Simulation summary

According to EAM (force field), rhombohedral Ni2PdPt (R-3m) has a G_H of 55.68 GPa, a Hill Young's modulus E_H of 151.6 GPa, an elastic tensor component C11 of 263.4 GPa, an elastic tensor component C12 of 141.6 GPa, an elastic tensor component C13 of 135.4 GPa and an elastic tensor component C33 of 284.1 GPa. According to HISS, YLuSi2 (Pm) has a calculated bandgap of 0.00 eV. At the PBEsol level, a neutral Ir vacancy defect (5-fold site) in orthorhombic Ir2NpSi2 (Cmme) (30-atom cell) (remark: not the ground state) shows an average displacement of first-nearest-neighbor atoms away from the defect site of -0.277 angstrom and a max. displacement of host atoms of 0.307 angstrom. According to HSE06, a neutral La-on-Cu antisite (4-fold site) in La2PdCu3Al4 (P-4m2) (40-atom cell, from the pure elements) (remark: doubtful: it includes the strain energy of another functional's geometry) has an energy of formation of 1.25 eV.